Calculated properties

According to r²SCAN, Nb₅Pt₃ (Pmn2₁, orthorhombic) has a magnetization M of 0.0 μB per atom.
At the r²SCAN level, NaLi2TaS4 (I-42m) shows a magnetization M of 0.0 μB per atom.